LDA predicts that Ni₂CoRuSi₈ (space group P2/m) has a cell parameter a of 6.637 Å, a lattice constant b of 3.773 Å, a lattice parameter c of 6.637 Å, a D_calc of 5.346 g/cc, a mean distance to the closest neighbouring atom of 2.300 Å and a β angle of the conventional unit cell of 110.2 °. LDA gives Ga₃In₂Sc₃ (space group P6̄m2) (+2% strain applied along the [0001] axis) a cell parameter a of 6.270 Å, a lattice parameter c of 4.672 Å, a D_calc of 5.989 g/cc, a mean distance to the closest neighbouring atom of 2.878 Å, a shortest bond length from In to its first coordination sphere of 2.973 Å and a largest In–ligand distance in the first coordination shell of 3.142 Å. PBE+U predicts that Cr₆BiSbO₁₂ (space group F4̄3m) has a cell parameter a of 9.950 Å. PBE gives Al₂Sn (space group Immm) (+0.8% equibiaxial strain in (010)) a cell parameter a of 3.100 Å, a lattice constant b of 3.935 Å, a lattice parameter c of 10.32 Å, a D_calc of 4.556 g/cc, a mean distance to the closest neighbouring atom of 2.924 Å and a shortest bond length from Al to its first coordination sphere of 2.835 Å. PBE gives V₄HoSi₈ (space group I4/mmm) a cell parameter a of 8.557 Å and a lattice parameter c of 5.068 Å. rev-vdW-DF2 predicts that MoW₃S₄Se₄ (space group Pmm2) has a cell parameter a of 3.234 Å, a lattice constant b of 12.72 Å, a lattice parameter c of 5.603 Å, a D_calc of 7.861 g/cc, a mean distance to the closest neighbouring atom of 2.479 Å and a shortest bond length from S to its first coordination sphere of 2.421 Å. PBE+U gives Cr₃VNaO₈ (space group Cm) a cell parameter a of 12.07 Å, a lattice constant b of 3.905 Å, a lattice parameter c of 6.457 Å and a β angle of the conventional unit cell of 106.8 °. r²SCAN gives Th2Sb2SeS (space group P21/m) (at 3 GPa) a cell parameter a of 8.389 Å, a lattice constant b of 4.189 Å, a lattice parameter c of 8.613 Å, a D_calc of 8.982 g/cc, a mean distance to the closest neighbouring atom of 2.935 Å and a ⟨dNN⟩ (Sb site, 8-fold coordination) of 3.124 Å.